First-principles data

DFT-PBE gives orthorhombic SnGeSi<sub>6</sub> (No. 38) a mixing enthalpy with respect to Cmcm GeSi<sub>3</sub> and Cmcm SnSi<sub>3</sub> of -7.250 meV per atom.